Simulation summary

TiV2O6 (space group Pmn21) by r²SCAN+U => cell volume per atom 10.1 Å3/atom
Eu<sub>3</sub>Dy<sub>2</sub>Si<sub>3</sub> (space group Pnma) by r2SCAN => ΔH<sub>f</sub> -0.58 eV atom⁻¹
Y2Cu2O5 (space group Pnma) by r²SCAN+U => stabilization energy of the most stable spin configuration found, collinear or not, relative to the trial's own configuration 0.0 meV per magnetic atom, frozen-geometry noncollinear (NCL) energy gain 0.0 meV per magnetic atom, noncollinear stabilization energy relative to the most stable collinear configuration 0.0 meV per magnetic atom, energy gain of noncoplanar order over the lowest coplanar or collinear state 0.0 meV per magnetic atom, energy gain of the most stable spin configuration, collinear or otherwise, over ferromagnetic alignment 42 meV per magnetic atom, magnetisation μ₀M with spins free to rotate 0.00 T
Na<sub>10</sub>Ni<sub>7</sub>Al<sub>12</sub>O<sub>36</sub> (space group C2/m) by r2SCAN (remark: the magnetic order is undecided) => net magnetization 0.03 μ_B/atom
CaSc2O4 (space group Pnma), (001) surface by r2SCAN => surface energy 1.20 J/m²
VMn<sub>2</sub> (space group I4/mmm) by PBEsol => modulus of rigidity 122 GPa, Young's modulus 320 GPa
GaO (space group Pbca), non-spin-polarized by r2SCAN => theoretical density 4.97 g cm⁻³, cohesive energy 4.61 eV atom⁻¹
Ga<sub>2</sub>B<sub>3</sub> (space group Cmmm) by r2SCAN => theoretical density 4.44 g cm⁻³, decomposition energy (negative if stable) 300 meV per atom, cohesive energy 4.55 eV atom⁻¹, total density of states (TDOS) at E<sub>F</sub> 0.19 per eV per atom